Computed values

With r2SCAN with HSE06 band edges, we obtain for the point defect Au_i in α-quartz SiO2 (space group P3221, trigonal) (dopant-favourable growth limit, μ_Au − μ_Au(elemental) = 0 eV) (remark: a lower state may be missing; the defect may not keep this charge in a larger cell; an unsure finite-size correction; not checked against measurements) a defect formation energy ΔH_D,q (q = +3, E_F = E_V) of 0.01 eV.
With hybrid DFT (HSE06), we obtain for w-AlN:(Si,C) with Si substituting 8.33% of cations and C substituting 8.33% of anions (σ = 0, single SQS configuration, Al44Si4C4N44) (remark: not checked against measurements) a lattice parameter a of 3.105 angstrom and a c-axis lattice parameter of 4.969 angstrom.
With DFT-PBEsol, we obtain for the point defect As_i in zinc-blende BP (q = -1) (remark: from a small supercell, whose images affect the defect strongly) an on-site force constant of As along the softest direction of 8.4 eV/Å², a middle eigenvalue of the on-site force-constant matrix of As of 23.6 eV/Å² and a largest eigenvalue of the on-site force-constant matrix of As of 33.4 eV/Å².
With ωB97M-V//ωB97X-D3(BJ), we obtain for the gas-phase ion-pair formation e⁻ + SnF4(py) → SnF4⁻ + pyridine⁺ + e⁻ (py: pyridine) (remark: not checked against measurements) a thermochemical reaction threshold ΔE(0 K) of 7.94 eV.
With r2SCAN on r2SCAN+rVV10 geometries, we obtain for the 180° domain boundary on (11-20) in wurtzite Al0.750Sc0.125Y0.125N (armchair 180° wall, one random site decoration, 240 sites) (remark: not checked against measurements) a domain wall energy of 232 mJ/m² and a mean areal energy barrier for flat-wall motion over one step of 207 mJ/m².
Calculations on wurtzite-type Al0.83Sc0.17N with indium substituted on 4.17% of the cation sites (zero stress, single Al38Sc8In2N48 SQS, lowest-energy unconstrained switching path found, 48 f.u. reversed) with DFT-PBEsol (remark: not checked against measurements) yield a polarization switching barrier of 75.6 meV per formula unit.
With r2SCAN+rVV10 on r2SCAN geometries, we obtain for an extra Na atom in amorphous SiO2 with one OH group per six Si (electron chemical potential at midgap) (remark: not checked against measurements; the glass is a bond-switching model) a minimum-energy charge state q of 1 e.
Calculations on an N atom (bonded to 3 Si, and to Mg of the surface) of intact adsorbed trisilylamine on clean MgO(100) (θ = 0.71 nm⁻²) with r2SCAN on r2SCAN+rVV10 geometries (remark: at best metastable, as a reacted form is lower) yield a Bader atomic charge q(N) in the electronic ground state of -2.30 e, a final-state partial charge on N from Bader analysis, including the charge of the core hole of -1.74 e and an adsorbate Bader electron gain in the core-hole state (overstates charge transfer) of 0.16.
With r2SCAN on r2SCAN+rVV10 geometries, we obtain for a Si atom (in Cl2HSi; bonded to H and 2 Cl, and to N of the surface) of the adsorbed product of the step N-H* + SiHCl3 → N-SiHCl2* + HCl on NH2/NH-terminated β-Si3N4(0001) with 6.0 NH2 nm⁻² and 6.0 NH nm⁻² (θ = 0.67 nm⁻²) (remark: the product may have lower forms) a Bader atomic charge q(Si) in the electronic ground state of 2.89 e, a final-state partial charge on Si from Bader analysis, including the charge of the core hole of 2.41 e and an adsorbate Bader electron gain in the core-hole state (overstates charge transfer) of 0.37.
Calculations on the reaction Al(CH3)3(g) + H* → Al(CH3)2* + CH4(g) (exchange with a surface group; the two bonds swap partners) at a surface C atom on H-capped 4H-SiC(000-1) (simulation cell of area 0.98 nm²) with r2SCAN+rVV10 (remark: not checked against measurements) yield a binding energy of the reactant to the surface (negative if bound) of -0.46 eV, a final-state energy with the by-product desorbed, referenced to the isolated reactants of -0.70 eV, an energy of the adsorbed products relative to the separated reactants, prior to desorption of -0.86 eV and an energy required to desorb the gaseous product of 0.16 eV.
With HSE06-D3//r2SCAN+rVV10, we obtain for SiH4 adsorbed on chlorinated α-Al2O3(0001), with 5.1 terminal Cl and 5.1 bridging OH per nm² (adsorbed without dissociation, 0.73/nm²) (remark: not checked against measurements) an adsorption energy (negative if bound) of -0.27 eV.
Calculations on the surface reaction SiClF* → SiF* + Cl* on the Ni-terminated δ-Ni2Si(100) surface (axes b < a < c) with optB88-vdW//rev-vdW-DF2 (remark: not checked against measurements) yield a reaction energy for separately adsorbed reactants and products of -0.09 eV.